First-principles data

| formula | symmetry | case | theory | remark | result |
|---|---|---|---|---|---|
| α-cristobalite SiO2(101) with 4.9 single silanols per nm² | - | C atom (in C4H9Cl2HfO; bonded to O and 3 C) of the adsorbed product of the step O-HfCl3* + tBuOH → O-HfCl2(OtBu)* + HCl (earlier: HfCl4 binds at O-H and loses Cl as HCl), coverage 0.61 per nm² | PBEsol ΔSCF on r²SCAN+rVV10 geometries | its lab check passed, but had no case like this; the product may have lower forms | core-level C 1s binding energy (from the vacuum level of the adsorbate-free surface, calibrated to one measured line) 292.10 eV |
| Ta2V3Si | P63/mmc | cell and coordinates from the r²SCAN meta-GGA | HSE06 + Boltzmann transport with a constant mean free path | the same calculation in r2SCAN missed its lab check | apparent carrier density from the size of the mean Hall coefficient at 295 K 4.68 ×10²² cm⁻³; Hall mobility at 295 K per nm of mean free path 0.960 cm²/(V s) |
| reaction Cu(hfac)* + H* → Cu* + Hhfac* on Al-terminated θ-CuAl2(001) | - | Hhfac: hexafluoroacetylacetone (enol), hfac: hexafluoroacetylacetonate | RPBE//rev-vdW-DF2 | this method puts whole depositions too far uphill; the surface itself rearranges | reaction energy (each species adsorbed separately) 0.39 eV |
| rupture of the Si–N linkage of the Si(OH)2-NH moiety in a ring-shaped silicon nitride model cluster, Si(OH)2NH(SiH2NH)3, by the HF2⁻ ion in water | - | explicit solvation by 3 further H2O, 1 mol dm⁻³ etchant, by an associative mechanism | ωB97M-V/SMD//B3LYP-D4 | this method missed its lab check | Gibbs energy of the reactant complex relative to the separated reactants (25 °C) 17.2 kJ/mol; Gibbs energy of the first transition state relative to the separated reactants (Si-F forms, 25 °C) 38.9 kJ/mol; Gibbs energy of the first intermediate relative to the separated reactants (adduct, 25 °C) 26.8 kJ/mol; Gibbs energy of the second transition state relative to the separated reactants (2 H transfers, 25 °C) 54.3 kJ/mol; Gibbs energy of the second intermediate relative to the separated reactants (adduct, 25 °C) 11.6 kJ/mol; Gibbs energy of the third intermediate relative to the separated reactants (adduct, 25 °C) 18.8 kJ/mol |
| dissociative electron attachment to gas-phase HfH2Cl2 yielding HfHCl2⁻ + H | - | - | B2GP-PLYP-D3(BJ)//ωB97X-D3(BJ) | not checked against measurements | thermochemical threshold energy at 0 K 2.17 eV |
| amorphous gallium-zinc oxide (1:1 Ga:Zn) | - | Ga atom (neighbours O at 1.79, 1.83 and 1.86 Å; nearest metal Zn at 2.69 Å; 1.68 Å from the defect) with the most spin in its sphere at an O vacancy (charge +1; the missing O was bonded to 2 Ga and 1 Zn; nearest metals Ga at 1.7 Å, Ga at 1.9 Å, Zn at 2.6 Å, Zn at 2.8 Å and Ga at 3.3 Å) | LAK on r²SCAN geometries | not checked against measurements; a learned potential made the glass; it may ionize in a larger cell; the isotropic part lacks core polarization; this form is never the stable one in HSE06 | isotropic ⁶⁹Ga hyperfine coupling 1451 MHz; principal ⁶⁹Ga hyperfine value (smallest in size) 1389 MHz; principal ⁶⁹Ga hyperfine value (middle in size) 1392 MHz; principal ⁶⁹Ga hyperfine value (largest in size) 1573 MHz |
| atomic N adsorbed on amorphous HfO2 with 6.7 F per nm² | - | adsorbate surface density 0.84 × 10¹⁸ m⁻² | rev-vdW-DF2//r²SCAN+rVV10 | not checked against measurements; one small patch, and a learned potential made the glass; the surface is metastable, as it has a lower form; a bond of the surface opens | adsorption energy (negative if bound) -1.94 eV; adsorption energy (against half a free N2 molecule) 3.22 eV |
| interstitial hydrogen in a monoclinic HfO2(010) stack between TiN(001) electrodes, enriched by 3.7 O per nm² | - | in m-HfO2, 10.9 Å from the electrode surface plane at interface 1, areal density 9.4×10¹³ cm⁻² | LAK | one site in one model; includes a wider rearrangement of the stack; only one void was searched; not checked against measurements | formation energy at the electrode's Fermi level (against H2 molecules) 1.17 eV |
| WSSe/MoSe2 heterobilayer with AbA CbC stacking (top layer Se-W-S from the bottom up) | - | stacking listed bottom to top, anions in uppercase, layers strained to a common in-plane lattice constant | rev-vdW-DF2 | not checked against measurements | electrostatic potential step (vacuum above minus below) -670.9 mV; interlayer shear mode of rigid layers 10.7 cm-1; interlayer breathing mode of rigid layers 25.8 cm-1 |
| the reaction Ru(cyclo[C(CHCH3)CHCHCHCH])(dmpd)* → Ru(dmpd)* + cyclo[C(CHCH3)CHCHCHCH]* on Ru(0001) | - | dmpd: 2,4-dimethylpentadienyl | rev-vdW-DF2 | the barrier may be far too high, as the path may not begin at the reactant's lowest pose | Ru-C distance in the transition state (breaking bond) 2.64 Å; magnitude of the transition state's imaginary frequency (rigid slab) 22 cm-1; net Bader charge on the adsorbate in the transition state -0.46 e; zero-point correction to the forward barrier 0.08 eV |
| a-InGaZnO4 (cooling rate 3 K/ps) | - | Zn atom (bonded to 4 O; 2.16 Å from the defect) at an O vacancy holding two H (charge 0; as two H on metals; the missing O was bonded to 2 In and 1 Zn; nearest metals In at 2.0 Å, In at 2.1 Å, Zn at 2.2 Å, Ga at 2.9 Å and Zn at 3.3 Å) | HSE06 on r²SCAN geometries | such values missed their lab check; a learned potential made the glass; the sign means little, as η is near 1 | quadrupole coupling C_Q of ⁶⁷Zn 30.6 MHz |
| β-Si3N4(0001) with 6.0 NH2 and 6.0 NH per nm² | - | band of the rock of NH2 bonded to Si (mixed with the bend of NH bonded to two Si; 7 modes per cell) at the reacting site before the step N-MoF5* + N2H4 → N-MoF4(NHNH2)* + HF (earlier: MoF6 binds at N-H and loses F as HF; one surface proton had also moved), 1.5 nm² cell | rev-vdW-DF2 | not checked against measurements; less sure, as it couples to atoms that were held | infrared intensity (per cell, field normal to the surface) 6.9 km/mol |
| amorphous indium-gallium oxide (3:1 In:Ga) | - | Ga atom (neighbours O at 1.87, 1.89 and 1.89 Å; H at 1.53 Å; nearest metal In at 3.00 Å; 1.53 Å from the defect) at interstitial H (charge -1; as H on metal; nearest metals Ga at 1.5 Å, In at 2.3 Å, In at 2.5 Å, In at 3.3 Å and Ga at 3.4 Å) | LAK on r²SCAN geometries | such values missed their lab check; a learned potential made the glass; usually not the lowest form at this charge; includes a lasting rearrangement of the glass | quadrupole coupling C_Q of ⁷¹Ga -19.5 MHz; field-gradient asymmetry η 0.71 |
| Zr–In pair (neutral atoms, isolated) | - | lowest electronic state found, classical scattering, repulsive part of the potential, In projectile on a stationary Zr target, lab-frame energy | scalar-relativistic r²SCAN | not checked against measurements | nuclear stopping cross section (at 226 eV) 585 eV Å²; nuclear stopping cross section (at 678 eV) 1090 eV Å²; nuclear stopping cross section (at 2259 eV) 2040 eV Å²; nuclear stopping cross section (at 6776 eV) 3280 eV Å² |
| Ru(0001) (clean) vs. a-InGaZnO4 (6.9 OH nm⁻²) | - | initial uptake of bis(ethylcyclopentadienyl)ruthenium after the inhibitor (dimethylamino)trimethylsilane (100 Pa; a full layer wherever it stays), 10 Pa precursor partial pressure | transition-state theory on optB88-vdW//r²SCAN+rVV10 (no better than guessing on published processes) | r2SCAN+rVV10 missed its lab check on sticking probabilities; first steps on ideal surfaces, not a film's selectivity; one patch of a glass that a learned potential made; the slab has a lower form; this approach missed its lab check on selectivity; uptake on InGaZnO4 may be too low; uptake on Ru(0001) is rough | log10 of the uptake rate on Ru(0001) over that on InGaZnO4 (150 °C) 52.5; log10 of the uptake rate on Ru(0001) over that on InGaZnO4 (250 °C) 42.5; log10 of the uptake rate on Ru(0001) over that on InGaZnO4 (350 °C) 35.7 |
| step TiI4* + Al* → TiI3* + AlI* on Al3Ti(110) with Al termination | - | - | RPBE//rev-vdW-DF2 | this method puts whole depositions too far uphill | reaction energy (each species adsorbed separately) -0.42 eV |
| indium arsenide | F-43m | [100] tensile deformation with full transverse and shear relaxation | DFT-r2SCAN | - | distance between the In-As neighbours that the load stretches most (at 0% tensile strain) 2.646 Å; distance between the In-As neighbours that the load stretches most (at 1% tensile strain) 2.648 Å; distance between the In-As neighbours that the load stretches most (at 2.5% tensile strain) 2.653 Å; distance between the In-As neighbours that the load stretches most (at 5% tensile strain) 2.662 Å; distance between the In-As neighbours that the load stretches most (at 7.5% tensile strain) 2.673 Å; distance between the In-As neighbours that the load stretches most (at 10% tensile strain) 2.685 Å |
| gas-phase electron-impact dissociative ionization e + SiF2Br → SiF2⁺ + Br + 2e | - | - | B2GP-PLYP-D3(BJ)//ωB97X-D3(BJ) | not checked against measurements | thermochemical threshold energy at 0 K 12.57 eV |
| pristine anatase TiO2(101) | - | ordered monolayer of the amine C4H11N (R-NH2 → RNH2*, R = butyl) | r²SCAN+rVV10 on rev-vdW-DF2 geometries | this kind of calculation missed its lab check | packing density with the lowest energy per molecule (out of 2.58, 3.45 and 5.17) 2.58 molecules/nm² |
| aqueous [Ru(C2H8N2)(OH)(H2O)3]²⁺ | - | octahedral, doublet, ligand bound by 2 amine N; ligand, in any protonation state: ethylenediamine | B3LYP-D4/C-PCM with no outer waters | - | highest harmonic wavenumber 3808 cm-1 |
| Hf0.5Zr0.5O2 (polar orthorhombic Pca2₁) doped with Mg on 3.12% of the cation sublattice and charge-balanced by vacancies on 1.56% of O sites | - | (001) film, ε_xx = ε_yy = +3%, single SQS cell (Zr16Hf15MgO63) | DFT-PBEsol | not checked against measurements | mean static permittivity (at fixed strain) 28.5; static permittivity normal to the film (at fixed strain) 29.1; mean optical permittivity 5.22; static permittivity along the long axis a (at fixed strain) 22.6; static permittivity along b (at fixed strain) 33.7; static permittivity along the polar axis c (at fixed strain) 29.1 |
| silicon | - | complex formed by a Ge substitutional and N in an interstitial position, charge state +1 | DFT-r2SCAN | such values missed their lab check; one k-point can split like atoms by about 0.3 eV; the frozen core may make Si's shifts 10 to 20% too large | initial-state Si 2p binding-energy shift from the perfect crystal (one atom 1.1 Å from the defect's centre) 1.08 eV; initial-state Si 2p binding-energy shift from the perfect crystal (one atom 2.1 Å from the defect's centre) 1.39 eV; initial-state Si 2p binding-energy shift from the perfect crystal (mean over 2 atoms 3.0 Å from the defect's centre) 0.16 eV; initial-state Si 2p binding-energy shift from the perfect crystal (mean over 4 atoms 3.4 Å from the defect's centre) 0.34 eV; initial-state Si 2p binding-energy shift from the perfect crystal (one atom 3.7 Å from the defect's centre) 0.98 eV; initial-state Si 2p binding-energy shift from the perfect crystal (one atom 4.0 Å from the defect's centre) 0.48 eV |
| fluorinated bixbyite Y2O3(111), F areal density 3.1 × 10¹⁴ cm⁻² | - | reaction Y(CH3)* + F* + Al(CH3)3(g) → Y(CH3)2* + AlF(CH3)2(g) at a top Y atom (originally bonded to 3 O and 3 F), 1.94 nm² surface cell | RPBE//r²SCAN+rVV10 | not checked against measurements; a state may be metastable | reaction energy of the ligand's uptake 1.07 eV |
| gas-phase reaction GeMe3(NEt2) → GeMe3 + NEt2 | - | - | a collision-limit estimate on ωB97M(2)//PBE0-D3(BJ) | not checked against measurements | log10 of an upper bound on the high-pressure rate constant in s⁻¹ (200 °C) -15.6; log10 of an upper bound on the high-pressure rate constant in s⁻¹ (300 °C) -9.4; log10 of an upper bound on the high-pressure rate constant in s⁻¹ (400 °C) -5.1 |
| gaseous Al(iBu)Cl2⁺ | - | doublet, cation of: dichloro(isobutyl)aluminium | ωB97X-D3(BJ) | - | Al-C distance (center to ligand) 2.160 Å; Al-Cl distance (center to ligand) 2.043 Å; smallest C-Al-Cl angle 108 degrees; largest C-Al-Cl angle 112 degrees; Cl-Al-Cl angle 134 degrees |
| 3C-silicon carbide | - | substitutional Sr on the C site | DD-RSH-CAM | a charge may not be stable | transition level above valence band (+4/+3) 0.97 eV; transition level below conduction band (+4/+3) 1.47 eV |
| clean Mo(110) | - | surface Mo atom (bonded to 10 Mo, and to O, C and Cu of the adsorbate; level with the adsorbate-free surface's top heavy atom) beside the adsorbed product of the step Cu(acac)2 → Cu(acac)* + acac*, adsorbed at a surface density of 0.89 × 10¹⁴ per cm² | PBEsol ΔSCF on r²SCAN+rVV10 geometries | its lab check passed, but had no case like this; the product may have lower forms | core-level Mo 3d5/2 binding energy (from the Fermi level, calibrated to one measured line) 227.94 eV; core-level Mo 3d5/2 binding-energy shift (relative to the substrate's own line) 0.05 eV |
| (Mg, W) co-doped rutile TiO2 with 1 Mg and 1 W on Ti sites in 8 formula units | - | lowest-energy configuration found, zero stress, space group P1 | DFT-PBEsol | not checked against measurements | lowest zone-center optical phonon (24-atom cell, no LO-TO splitting) 55 cm-1; highest zone-center optical phonon (24-atom cell, no LO-TO splitting) 874 cm-1 |
| 6-atom Ag nucleus on a substrate-free MoS2 monolayer with one S vacancy for every 16 top S sites | - | most stable configuration found, no reaction with the surface | HSE06+D3(BJ)//r²SCAN+rVV10 | the same calculation in r2SCAN+rVV10 missed its lab check | binding energy per atom against free atoms (positive if bound) 2.16 eV |
| gas-phase reaction Ir(thd)(C2H4)2 + H2 → IrH(C2H4)2 + Hthd | - | thd: 2,2,6,6-tetramethyl-3,5-heptanedionato | r²SCAN-D4//PBE0-D3(BJ) | not checked against measurements; the saddle lies below the separated products; oxidative addition wasn't searched | activation enthalpy at 298 K (one step, from separated reactants) 114.2 kJ/mol |
| gaseous Nb(O)H2 | - | name: dihydridooxoniobium | B2GP-PLYP-D3(BJ)//ωB97X-D3(BJ) | not checked against measurements; an electronic state is unsure | anion vertical detachment energy 1.75 eV |
| clean (-111)-oriented monoclinic ZrO2 surface | - | surface Zr atom (bonded to 6 O, and to N of the adsorbate; 0.8 Å below the adsorbate-free surface's top heavy atom) beside intact adsorbed SiMe2(NMe2)2, adsorbed at a surface density of 0.75 × 10¹⁴ per cm² | r²SCAN on r²SCAN+rVV10 geometries | - | Bader charge of Zr (ground state) 2.64 e; Bader charge of Zr (with the core hole, counting its charge) 2.68 e |